DFT results

GaAl3N2P2 (Pm), Se substituting for P (next to 2 Al and 2 Ga), 1 in 8 | PBE+D3 | calculated widest gap near the Fermi level 0.610 eV | calculated gap between filled and empty levels 0.000 eV
epsilon-iron(0001) slab, 21.1 Å thick film | LDA (remark: doubtful) | work function 5.25 eV [observed: Fe (bcc, Im-3m): work function 4.7 eV (photoelectric)]
rutile SnO2 (P42/mnm), (001) surface, 9.6 Å film | PBEsol | mean distance to the nearest neighbour 2.008 Å | distance between the film's outermost nuclei 8.292 Å | shortest distance between two atoms 1.970 Å
GeBiSbTe4 (#160), free-standing 2D crystal, 2 layers | PBE | calculated band gap 0.00 eV [observed: bulk GeBiSbTe4 (trigonal, R-3m): band gap 0.2 eV]